Simulation summary

DFT-PBE run on CdSb4(001) surface [P21/c], 9.1 Å thick finished: mean density of states in a window of roughly ±0.2 eV centred on EF = 0.183 states/eV per atom
DFT-PBE run on elemental ruthenium (Ru), thin film exposing the (0001) face, approx. thickness 11 Å, Pt instead of the outermost Ru finished: mean density of states in a window of roughly ±0.2 eV centred on EF = 0.860 states/eV per atom
DFT (LDA) run on Zr2InC MAX phase(11-20) surface, 6.7 Å thick finished: mean density of states in a window of roughly ±0.2 eV centred on EF = 0.790 states/eV per atom
DFT-r2SCAN run on Ta2NbGe4Si2 [C222], (001) surface, 6.7 Å film finished: mean density of states in a window of roughly ±0.2 eV centred on EF = 0.915 states/eV per atom
DFT (LDA) run on ordered FeS0.5Se0.5 [P4mm], freestanding sheet, 1 ML finished: mean density of states in a window of roughly ±0.2 eV centred on EF = 0.620 states/eV per atom
DFT-r2SCAN run on ordered Hf0.5Zr0.5Si, thin film exposing the (010) face, thickness ≈ 11 Å, indices referred to the ordered cell, Nb substituted for the outermost Zr finished: mean density of states in a window of roughly ±0.2 eV centred on EF = 0.615 states/eV per atom
DFT (LDA) run on nisbite (nickel diantimonide), (001)-oriented surface, 11.7 Å thick finished: mean density of states in a window of roughly ±0.2 eV centred on EF = 0.530 states/eV per atom
DFT-r2SCAN run on rock-salt YBi [Fm-3m], (001) surface, 12.5 Å film finished: mean density of states in a window of roughly ±0.2 eV centred on EF = 0.089 states/eV per atom